Simulation summary

compound & symmetry & case & functional & remark & ω_max(Γ) [cm⁻¹] \\
\hline
tantalum disilicide & Fddd & applied [100]–[001] shear of +4.5% & PBEsol & without LO-TO splitting & 431 \\
PbPdS4 & C2/m & lattice parameters set to PdSnS4 values & r2SCAN+D3(BJ) & without LO-TO splitting & 334 \\